Computed values

| Compound | Case | Theory | Remark | Result |
|---|---|---|---|---|
| β-trisilicon tetranitride | Ge–O complex (Ge(Si)–O(N)), charge +1, on the N site with 3 Si at 1.73 Å, atom: Ge with 3 N at 1.79 Å and 1 O at 1.93 Å, part of the defect | r2SCAN ΔSCF | such values missed their lab check | ΔEB(Ge 2p) relative to Ge_Si (q = 0) 1.28 eV; initial-state contribution to the Ge 2p core-level shift relative to substitutional Ge on the Si site in charge state 0 1.23 eV; final-state screening term in ΔEB(Ge 2p) relative to Ge_Si(q = 0) 0.05 eV |
| germanium-I | H interstitial defect (Hᵢ), at the measured lattice, charge -1, atom: Ge with 1 H at 1.66 Å and 4 Ge at 2.43 to 2.74 Å, 1.7 Å from the defect | PBEsol ΔSCF on r2SCAN geometries | such values missed their lab check; one k-point can split like atoms by about 0.3 eV | ΔBE(Ge 2p) vs. defect-free bulk -0.44 eV |